When hexagonal LaCo$_3$Ga$_2$ (P6/mmm) is calculated with r2SCAN with spin–orbit coupling, the magnetic anisotropy constant is -1.10 MJ/m³ and the magnetic anisotropy energy is -0.22 meV per magnetic atom.
We ran r2SCAN on Li5BiO5 (C2/m) and found that its elastic constant (C46) is 7.7 GPa.
When YNi12B6 (R-3m) is calculated with r2SCAN, the interband ε2 (3 eV) is 9.7 and the interband ε2 (5 eV) is 8.7.
When NaYP2O7 (P21) is calculated with r2SCAN, the mean Bader charge (Na) is 0.90 e, the mean Bader charge (Y) is 2.38 e, the mean Bader charge (P) is 3.89 e and the mean Bader charge (O) is -1.58 e.
When rhombohedral Li$_6$Ir$_2$Ge (R$\bar{3}$m) is calculated with r2SCAN, the states at Fermi level with spin-orbit coupling is 0.35 per eV per atom.
We ran r2SCAN on La5Ge2C2 (Pbam) and found that its electrons per atom (filled shells, La 5d) is 2.0, its band centre from the Fermi level (filled shells, La 5d) is -2.02 eV, its electrons per atom (filled shells, La 4f) is 0.2, its band centre from the Fermi level (filled shells, La 4f) is -1.52 eV, its electrons per atom (filled shells, Ge 4s) is 1.4 and its band centre from the Fermi level (filled shells, Ge 4s) is -7.75 eV.
When trigonal Cs$_2$GdTbTe$_4$ (P$\bar{3}$m1) is calculated with r2SCAN+rVV10 shifted to the HSE06 gap, the refractive index at 589 nm (across c) is 2.88 and the refractive index at 589 nm (along c) is 2.66.
We ran r2SCAN on Co3Ni12Ga (P4/mmm) and found that its plasma frequency is 5.28 eV, its rms Fermi velocity is 3.71 ×10⁵ m/s, its resistivity times mean free path is 8.92 ×10⁻¹⁶ Ω m², its lowest plasma frequency is 4.73 eV, its highest plasma frequency is 5.54 eV and its resistivity times mean free path along best axis is 7.64 ×10⁻¹⁶ Ω m².